crystal & space group & case & observed & theory & remark & result \\
\hline
TaIrZn$_2$ (1 1 0) surface & F-43m, no. 216 & 6.5 Å film & - & DFT-HSE06 & doubtful: it includes the strain energy of another functional's geometry & surface energy 1.97 J/m² \\
PdSn & P63/mmc & (11-20) surface, 4.1 Å film & bulk PdSn (B31, Pnma): band gap = 0 eV (a metal, no gap) & DFT-r2SCAN & - & theoretical band gap 0.00 eV \\
Pd$_2$NiAu$_3$Sn$_6$ & C2/m, no. 12 & - & - & MACE-MPA-0 (machine-learned potential) & - & lowest optical phonon at the zone centre (negative if imaginary) 32.25 cm⁻¹ \\
ScInO3 & R3 & neutral In vacancy (site 2 of 2), 40-atom cell, from the pure elements & - & r²SCAN+rVV10 & - & formation energy 8.28 eV \\
InGa$_3$Al$_3$Sb$_7$ & P1, no. 1 & neutral Sb monovacancy (site 5 of 7), 28-atom cell & - & r²SCAN+D4 & doubtful & net spin moment of the cell 0.445 μB; largest spin moment on one atom 0.047 μB \\
Nb$_2$Mo$_3$S$_7$Se$_3$ & - & neutral Nb on the Se site (site 2 of 3) in a sheet, 30-atom cell & - & DFT-HSE06 & - & theoretical widest gap near the Fermi level 0.592 eV; theoretical gap between filled and empty levels 0.000 eV \\
NbWGe2Si2 & C2/m & - & - & DFT-r2SCAN & - & formation energy -0.21 eV per atom \\
BaLaCuSe3 & Pnma & Ca substituting for La, 1 in 8 & - & AM05 & doubtful: it includes the strain energy of another functional's geometry & substitution energy 1.39 eV \\